Calculations on an ultrathin sheet of monoclinic VPtSe3Te [Pm] (2-layer slab) with rVV10 yield a net magnetic moment of 0.16 μB/atom. Calculations on a film with its surfaces parallel to the (101) planes of NbPd (approx. thickness: 9 Å, orientation: {111} (parent cubic basis), substitution: Mn for outermost Nb) with GGA-PBEsol yield a net magnetic moment of 1.02 μB/atom. Calculations on Zr3VSe8 [R-3m] with HSE06+D3(BJ) (remark: doubtful: the run may have ended in a false, metastable or unconverged electronic or spin state) yield a net magnetic moment of 0.13 μB/atom. Calculations on the (10-10) surface of MnPtF6 [R-3] (6.0 Å film) with r²SCAN (remark: not the ground state) yield a net magnetic moment of 0.50 μB/atom. With HSE06, we obtain for the (10-10) surface plane of hexagonal FrMnBr3 [P63/mmc] (6.6 Å thin film) (remark: not the ground state) a net magnetic moment of 1.00 μB/atom. Calculations on the (001) surface of ZnVO3 [P-1] (10.0 Å film) with GGA-PBEsol yield a net magnetic moment of 0.20 μB/atom. Calculations on the (001) surface of Ru2CoAl2 [I4/mmm] (21.1 Å film) with LDA yield a net magnetic moment of 0.48 μB/atom. With r2SCAN+rVV10, we obtain for the (10-10) surface plane of trigonal Mn2AlO6 [P-31m] (16.3 Å thin film) a net magnetic moment of 0.56 μB/atom. With r²SCAN, we obtain for the (101) surface plane of tetragonal BaFe2Si2 [I4/mmm] (11.4 Å thin film) a net magnetic moment of 0.78 μB/atom. Calculations on the (001) surface plane of monoclinic Fe2Pd5 [C2/c] (10.5 Å thin film) with GGA-PBEsol yield a net magnetic moment of 1.14 μB/atom. With HISS, we obtain for the (010) surface plane of monoclinic LiVTiSe4 [Cm] (3.5 Å thin film) a net magnetic moment of 0.29 μB/atom. Calculations on the (110) surface plane of B2 ScCo (13.0 Å thin film) with LDA yield a net magnetic moment of 0.02 μB/atom. Calculations on the (11-20) surface plane of trigonal LiRaFeF6 [P312] (10.6 Å thin film) with HSE06 yield a net magnetic moment of 0.56 μB/atom. With r²SCAN, we obtain for VAlO3 [P21/m] (remark: not the ground state) a net magnetic moment of 0.40 μB/atom. Calculations on the (11-20) surface plane of trigonal CsFeGaF6 [P312] (8.1 Å thin film) with LDA yield a net magnetic moment of 0.44 μB/atom. Calculations on FePtNi [C2] with GGA-PBEsol yield a net magnetic moment of 1.26 μB/atom.